Ag<sub>3</sub>Cu (I4/mmm, No. 139) was studied in PET-MAD-S 1.6 (machine-learned potential), where its bulk modulus K equals 98 GPa.

Within GGA-PBEsol, YLuNb<sub>2</sub>O<sub>8</sub> (Cm, No. 8) is found to have a bulk modulus K of 150 GPa.

Ta<sub>6</sub>W<sub>4</sub>CuRh (I4/mmm, No. 139) was studied in GGA-PBEsol, where its bulk modulus K equals 248 GPa.

In<sub>2</sub>Al<sub>2</sub>AsSb<sub>3</sub> (P3m1, No. 156) was studied in GGA-PBEsol, where its bulk modulus K equals 51 GPa.